Calculations on orthorhombic Tl2InI3 (space group Cmmm) (under an applied pressure of 1.5 GPa) with PBEsol yield a longest I–neighbour distance in the first coordination sphere of 3.517 Å and a ΔV/V0 of -5.466 %.
With PBE, we obtain for monoclinic AgCu5I6 (space group Pm) (uniaxial [010] strain of +0.75%) a longest I–neighbour distance in the first coordination sphere of 2.825 Å and an average Poisson strain of -0.250 %.
With PBEsol, we obtain for orthorhombic CsGeI2Br (space group Pmmm) a longest I–neighbour distance in the first coordination sphere of 2.996 Å.
Calculations on Cs2Pb2Cl3I3 (space group Pmm2) with PBE yield a longest I–neighbour distance in the first coordination sphere of 3.302 Å.
Calculations on Sb4As3I3 (space group Cm) (+3% uniaxial strain along [001]) with PBE+D3(BJ) yield a longest I–neighbour distance in the first coordination sphere of 3.578 Å and an average Poisson strain of -1.253 %.
Calculations on Cs3La3Si2I4 (space group Cc) (-0.5% biaxial strain in the (001) plane) with PBE yield a longest I–neighbour distance in the first coordination sphere of 3.807 Å and a relative change in the (001) interplanar spacing of 0.467 %.
Calculations on demicheleite-(I) (bismuth thioiodide) (uniaxial [010] strain of -1.5%) with PBE+D3(BJ) yield a longest I–neighbour distance in the first coordination sphere of 3.219 Å and an average Poisson strain of 0.601 %.
With PBE, we obtain for monoclinic CsRbI8 (space group Pc) (-1% (001) biaxial strain) a longest I–neighbour distance in the first coordination sphere of 3.293 Å and a relative change in the (001) interplanar spacing of 0.850 %.